Computed values

Tl<sub>4</sub>PbTe<sub>3</sub> [No. 140], Cl<sub>Te</sub> defect (8-fold site), 1 in 12 | DFT (PBEsol) | computed highest occupied to lowest unoccupied eigenvalue gap: 0.000 eV
chalcopyrite silver aluminium sulfide [No. 122], In<sub>Ag</sub> defect, 1 in 8 | DD-r2SCANH | computed highest occupied to lowest unoccupied eigenvalue gap: 1.690 eV